Compound, Functional, Remark, Activation barrier from the adsorbed reactant [eV]
SiICH₃* → SiCH₃* + I* on the Mo/Si-terminated (110) surface of tetragonal MoSi₂, rev-vdW-DF2, this method missed its lab check; the saddle has no imaginary mode on a rigid slab, 0.01
reaction Rh(CH2CHCHCH2)(Cp)* → Rh(CH2CHCHCH)(Cp)* + H* on Rh(111), optB88-vdW//rev-vdW-DF2, "the same calculation in rev-vdW-DF2 missed its lab check; an adsorbate's ring lies on the surface, and has nearly left its metal; DFT didn't follow the whole path", 0.76